| Formula | Space group | Case | Method | Remark | DOS within ~0.2 eV of E<sub>F</sub> [states/eV per atom] |
|---|---|---|---|---|---|
| Cu2 In4 Sr3 | C2/m, monoclinic | (110) face, t<sub>film</sub> = 12.9 Å | hybrid DFT (HSE06) | doubtful: the cells may differ in a second way, such as a distortion that only some of them made, so their differences needn't come from the stated change | 0.594 |
| Al1 Ge2 La1 Ti1 | I-4m2, tetragonal | (100) face, t<sub>film</sub> = 6.1 Å | DFT (r2SCAN) | - | 0.708 |